Calculated properties

Formula & Space group & System & Method & Remark & Result & expt. \\
\hline
Fe₂Ir₃ (10-11) & R-3m & 9.2 Å film & r²SCAN & - & DOS near E_F (about ±0.2 eV) 0.991 states/eV per atom; spin polarization near E_F -15.67 %; highest spin moment of any atom 3.284 Bohr magnetons & - \\
ordered AlIn₁.₅Ga₀.₅NAs₂ & Cm & - & PET-OMAD-S (machine-learned potential) & - & compression modulus 69 GPa & - \\
Ge3N4 & P31c & - & r2SCAN+D3(BJ)-ATM & - & formation energy per atom -0.20 eV/atom & Ge3N4 (phase not stated): formation enthalpy = -61.9 kJ/mol (298 K) \\
AgCu₄Bi & F-43m & Cu-site Pd, 1 in 16 & r2SCAN+rVV10 & - & substitutional energy -0.46 eV & - \\
chalcopyrite CuAlSe₂ & - & Cu-site Sn, 1 in 10 & HSE06 & doubtful & substitutional energy 3.41 eV & - \\
L21 TiCu₂Al & - & - & PBEsol & - & DOS near E_F (about ±0.4 eV) 0.473 states/eV per atom & - \\
Y₃PSb₂ (110) & I4/mmm & 11.9 Å film & MACE-MPA-0 (machine-learned potential) & - & γ_surf 0.53 J/m2 & - \\
ordered Ag₂S₀.₅Se₀.₅ & P4mm & Ag-site Pb, 1 in 16 & HSE06 & doubtful: the run may have ended in a false, metastable or unconverged electronic or spin state & total magnetization of the cell 0.000 Bohr magnetons; highest spin moment of any atom 0.000 Bohr magnetons & - \\
PdCo3SiGe3 & Cm & Pt substituting for Pd, 1 in 4 & HSE06 & - & substitutional energy -0.14 eV & - \\
Li₂HfBr₆ & P-31m & 2D slab, 1 layer & HSE06+D3 & - & calculated E_g 4.55 eV & - \\
MgNiSi & P4/nmm & Au substituting for Ni, 1 in 8 & HSE06 & - & DOS near E_F (about ±0.4 eV) 0.357 states/eV per atom & - \\
Y₂PdGa & Fm-3m & neutral Pd vacancy, 32-atom cell, from the pure elements & WC & - & defect formation energy 2.03 eV & - \\
Sr2Au3Zn4Al & C222 & Ag substituting for Au (5-fold site), 1 in 9 & PBEsol & - & substitutional energy 0.88 eV & - \\
TiMo₈ (010) & C2/m & 4.4 Å film & MACE-MPA-0 (machine-learned potential) & - & γ_surf 2.50 J/m2 & - \\
La6YS8 & I4/mmm & - & HSE06 & - & DOS near E_F (about ±0.4 eV) 0.361 states/eV per atom & - \\
Sc5RuAu4 & P4/mmm & (110) surface, 9.3 Å film & HSE06 & - & DOS near E_F (about ±0.2 eV) 0.525 states/eV per atom & - \\
UNI & - & neutral N vacancy in a sheet, 24-atom cell & r²SCAN & doubtful & DOS near E_F (about ±0.4 eV) 0.658 states/eV per atom; spin polarization near E_F 98.68 % & - \\
NbFe2 & Fd-3m & neutral Nb-on-Fe antisite, 24-atom cell, Fe-rich & HSE06 & doubtful: it includes the strain energy of another functional's geometry & defect formation energy 0.35 eV & - \\
ScIn₂S₄ & Imma & neutral Sc vacancy, 28-atom cell, from the pure elements & PBEsol & - & defect formation energy 3.55 eV & - \\
NaCd₄As₃ & R-3m & - & vdW-DF3-opt1 & - & DOS near E_F (about ±0.4 eV) 0.091 states/eV per atom & - \\
In₄Ga₄N₇As & Pm & - & WC+SOC & - & DOS near E_F (about ±0.4 eV) 0.063 states/eV per atom & - \\
Zr₂PtSi₂ & Immm & - & PET-MAD-S 1.6 (machine-learned potential) & without LO-TO splitting & top zone-centre optical mode 414 cm⁻¹ & - \\
IrRhNiAl₃ & P3m1 & - & LDA & - & DOS near E_F (about ±0.4 eV) 0.499 states/eV per atom & - \\
Nb2O3 & R-3 & (10-11) surface, 12.5 Å film & HSE06 & - & γ_surf 0.77 J/m2 & - \\
Ga₆PAs₃Sb₂ & C2 & Ga-site Cd (next to 2 As, 1 P and 1 Sb), 1 in 24 & r²SCAN & - & cell length a 5.807 angstrom; unit-cell edge length b 17.37 angstrom; lattice constant c 5.797 angstrom; avg. dopant–NN distance (4 neighbors) 2.623 angstrom; relative variation of the volume per atom 0.730 % & - \\
CaHgSn (10-10) & P6₃mc & 12.5 Å film & r²SCAN & - & DOS near E_F (about ±0.2 eV) 0.384 states/eV per atom & - \\
Ta₃AlC₂ MAX phase & - & Al-site Mg, 25% Mg & HISS & - & DOS near E_F (about ±0.4 eV) 0.217 states/eV per atom & - \\
Cr₃Mn₃O₈ & C2/m & Cr-site Ta (site 1 of 2), 1 in 6 & PBEsol+DMFT & not the ground state & largest lasting magnetic moment of any d shell in the paramagnetic regime 4.829 Bohr magnetons; largest instantaneous d-electron local moment 4.846 Bohr magnetons & - \\
RbCrS2O8 & P-3 & - & PBEsol+U & - & highest spin moment of any atom 2.893 Bohr magnetons & - \\
Ti₂MoMn₃ & - & (110)-oriented film, about 8 Å thick, with Re for the outermost Mn & HISS & - & work function Φ 5.06 eV & - \\
HfZrNbN3 & P-6m2 & neutral Zr vacancy, 48-atom cell, from the pure elements & r²SCAN & - & defect formation energy 3.23 eV & - \\
ordered Hf₀.₅Zr₀.₅S₁.₅Te₀.₅ & P-3m1 & neutral S vacancy (site 2 of 3), 36-atom cell, from the pure elements & rev-vdW-DF2 & doubtful: it includes the strain energy of another functional's geometry & defect formation energy 4.43 eV & - \\